First-principles data

| Formula | Space group | Case | Method | Result |
|---|---|---|---|---|
| layered LiNiO2 | R-3m | -1.5% biaxial strain in the (0001) plane | PBEsol | magnetic moment 0.25 μ_B/atom |
| Sr2HfZrO6 | I4/m | - | AM05 | calculated energy gap 3.88 eV |